ordered In0.5Ga0.5As (space group P3m1, trigonal) (1 + 1 superlattice) was studied in MGGAC, where its computed band gap equals 0.94 eV. As measured, In0.5Ga0.5As (alloy, F-43m) has a band gap of 0.72 eV (polycrystal, 300 K, direct, n = 5e16 to 2.5e18 cm-3, photoconductivity).

cobalt digermanide (CoGe2) (space group I4/mcm, tetragonal) was studied in mBEEF, where its density of states within about 0.4 eV of the Fermi level equals 0.423 states/eV per atom.

Ti2WAl2Ga (space group C2/m, monoclinic) was studied in HSE06, where its computed band gap equals 0.00 eV.

CoCuF4 (space group P-421m, tetragonal) (2 + 2 superlattice) was studied in PBEsol, where its energy of formation equals -1.59 eV/atom.

Co4Al3Si (space group P4/mmm, tetragonal) was studied in r2SCAN, where its volume equals 11.1 Å³/atom.

Within r2SCAN, InSeS (space group C2/m) is found to have an energy of formation of -0.61 eV/atom.

Within GLLB-SC, PNBrCl (space group Cm, monoclinic) (1 + 1 superlattice) is found to have a hole mass (harmonic mean over directions) of 2.822 m_e.

Within PET-OMat-S (machine-learned potential), MnFeCo2Si2 (space group Pmc21, orthorhombic) (1 + 1 superlattice) is found to have an elastic Debye temperature of 517.3 K.

Within mBEEF, MgLa2CoCd (space group P4/mmm) is found to have an energy of formation of -0.23 eV/atom.

Ba2Sr2SeSTe2 (space group Pm) (2 + 2 superlattice) was studied in PET-OMat-S (machine-learned potential), where its energy of formation equals -1.88 eV/atom.

Hf2TaWSi2 (space group Pmn21, orthorhombic) (2 + 2 superlattice) was studied in r2SCAN+rVV10, where its volume equals 16.8 Å³/atom.

Within PBEsol, ordered TiSe0.5S0.5 (space group P-6m2, hexagonal) (1 + 1 superlattice) is found to have a volume of 15.4 Å³/atom.

Within PET-OMat-S (machine-learned potential), CuAuNiSn2 (space group P3m1, trigonal) is found to have a volume of 18.1 Å³/atom.

Within HSE06, ordered Cs0.5K0.5BaSb (space group P-3m1, trigonal) (1 + 1 superlattice) is found to have an energy of formation of -0.91 eV/atom.

Ti2In2N (space group R-3m, rhombohedral) was studied in PBEsol, where its volume equals 16.1 Å³/atom.

Within r2SCAN+rVV10, V2CoIrNi2Si6 (space group Pc, monoclinic) (2 + 2 superlattice) is found to have an energy of formation of -0.45 eV/atom.